First-principles data

the Σ31 (51-60) twin boundary in WC-type TaN was studied in LAK + Landauer transport (remark: the same calculation in r2SCAN missed its lab check on pure metals' clean boundaries; a lower structure may exist; sensitive to the cell, as the crystal has few channels), where its RA product equals 335 fΩ m², its average electron reflection coefficient equals 90.6 % and its Landauer G/A equals 0.002706 ×10¹⁵ S/m².